Within PBEsol on HSE06 geometries, silicon-site magnesium paired with silicon-site magnesium (Mg_Si–Mg_Si) in 4H-SiC in P6_3mc, no. 186 (4H polytype, q = 0, S = 2, h and k sites of the Si sublattice, near-C1 symmetry) (remark: a state with opposed spins is lower; the ground state is unsure) is found to have a total spin population on the C atoms of 3.54 electrons, a total spin population on the Mg atoms of 0.19 electrons and a total spin population on the Si atoms of 0.27 electrons.
Within DD-PBE0 on HSE06 geometries, a substitutional magnesium impurity paired with a substitutional tin impurity (Mg_C–Sn_C) in C in Fd-3m, no. 227 (Q = +1, S = 1/2, point group ~Cs) is found to have a total spin population on the C atoms of 0.97 electrons, a total spin population on the Mg atoms of 0.02 electrons and a total spin population on the Sn atoms of 0.01 electrons.